TbAl3(BO3)4 (terbium aluminum borate) (R32, No. 155); r2SCAN shifted to the HSE06 gap; RI (long-wavelength limit) 1.72; optical permittivity ε_opt 2.95; n(589 nm) 1.73; Δn(λ → ∞) 0.059; refractive-index anisotropy at 589 nm 0.061; Abbe number (νd) 79
Ag2MgSnTe4 (I-42m, No. 121); r2SCAN+rVV10 shifted to the HSE06 gap; RI (long-wavelength limit) 2.98; optical permittivity ε_opt 8.87; n(589 nm) 3.02; Δn(λ → ∞) 0.133; refractive-index anisotropy at 589 nm 0.647; direct absorption edge (α = 1 μm⁻¹) 0.88 eV
Sn2SBrCl (P2/c); r2SCAN+rVV10 shifted to the HSE06 gap; RI (long-wavelength limit) 2.61; optical permittivity ε_opt 6.81; n(589 nm) 2.96; Δn(λ → ∞) 0.224; refractive-index anisotropy at 589 nm 0.395; direct absorption edge (α = 1 μm⁻¹) 1.85 eV
CeSc2WO8 (Cmmm, No. 65); r2SCAN shifted to the HSE06 gap; RI (long-wavelength limit) 2.17; optical permittivity ε_opt 4.70; n(589 nm) 2.23; Δn(λ → ∞) 0.200; refractive-index anisotropy at 589 nm 0.227; Abbe number (νd) 24
Y3FeAlS7 (P63, No. 173); r2SCAN shifted to the HSE06 gap; RI (long-wavelength limit) 2.38; optical permittivity ε_opt 5.67; n(589 nm) 2.48; Δn(λ → ∞) 0.044; refractive-index anisotropy at 589 nm 0.063; direct absorption edge (α = 1 μm⁻¹) 2.86 eV
Sr4Th3ZrN8 (R-3m); r2SCAN shifted to the HSE06 gap; RI (long-wavelength limit) 2.64; optical permittivity ε_opt 6.99; n(589 nm) 2.93; Δn(λ → ∞) 0.190; refractive-index anisotropy at 589 nm 0.022; direct absorption edge (α = 1 μm⁻¹) 1.51 eV
CeZr2GeO8 (I-42m, No. 121); r2SCAN shifted to the HSE06 gap; RI (long-wavelength limit) 2.16; optical permittivity ε_opt 4.65; n(589 nm) 2.23; Δn(λ → ∞) 0.045; refractive-index anisotropy at 589 nm 0.041; Abbe number (νd) 19
KSmIn2I6 (R3, No. 146); r2SCAN+rVV10 shifted to the HSE06 gap; RI (long-wavelength limit) 2.13; optical permittivity ε_opt 4.54; n(589 nm) 2.27; Δn(λ → ∞) 0.057; refractive-index anisotropy at 589 nm 0.087; Abbe number (νd) 9.6
C4H9NO4S (Pc); r2SCAN+rVV10 shifted to the HSE06 gap; RI (long-wavelength limit) 1.63; optical permittivity ε_opt 2.66; n(589 nm) 1.65; Δn(λ → ∞) 0.108; refractive-index anisotropy at 589 nm 0.114; Abbe number (νd) 53
MgMnV2O6 (C2/c, No. 15); r2SCAN+U shifted to the HSE06 gap; RI (long-wavelength limit) 2.22; optical permittivity ε_opt 4.92; n(589 nm) 2.47; Δn(λ → ∞) 0.268; refractive-index anisotropy at 589 nm 0.407; direct absorption edge (α = 1 μm⁻¹) 2.31 eV
LaYSe3 (Pnma, No. 62); r2SCAN+rVV10 shifted to the HSE06 gap; RI (long-wavelength limit) 2.80; optical permittivity ε_opt 7.84; n(589 nm) 3.13; Δn(λ → ∞) 0.040; refractive-index anisotropy at 589 nm 0.095; direct absorption edge (α = 1 μm⁻¹) 1.98 eV
Ba2AlSbSe5 (Cmc21, No. 36); r2SCAN+rVV10 shifted to the HSE06 gap; RI (long-wavelength limit) 2.71; optical permittivity ε_opt 7.36; n(589 nm) 3.08; Δn(λ → ∞) 0.173; refractive-index anisotropy at 589 nm 0.281; direct absorption edge (α = 1 μm⁻¹) 2.30 eV
Gd(SO4)Cl (P21/c); r2SCAN shifted to the HSE06 gap; RI (long-wavelength limit) 1.72; optical permittivity ε_opt 2.95; n(589 nm) 1.73; Δn(λ → ∞) 0.024; refractive-index anisotropy at 589 nm 0.026; Abbe number (νd) 71
Cs2BaHgF6 (Fm-3m, No. 225); r2SCAN shifted to the HSE06 gap; RI (long-wavelength limit) 1.54; optical permittivity ε_opt 2.37; n(589 nm) 1.55; Abbe number (νd) 61; direct absorption edge (α = 1 μm⁻¹) 5.71 eV; theoretical energy difference ΔE (absorption onset minus band gap) 0.54 eV
Sr2BiAlTe5 (Cmc21, No. 36); r2SCAN+rVV10 shifted to the HSE06 gap; RI (long-wavelength limit) 3.09; optical permittivity ε_opt 9.55; n(589 nm) 3.88; Δn(λ → ∞) 0.084; refractive-index anisotropy at 589 nm 0.303; direct absorption edge (α = 1 μm⁻¹) 2.01 eV
Cs3MoSe3 (C2/m, No. 12); r2SCAN+rVV10 shifted to the HSE06 gap; RI (long-wavelength limit) 2.22; optical permittivity ε_opt 4.95; n(589 nm) 2.07; Δn(λ → ∞) 0.117; refractive-index anisotropy at 589 nm 0.642; direct absorption edge (α = 1 μm⁻¹) 1.81 eV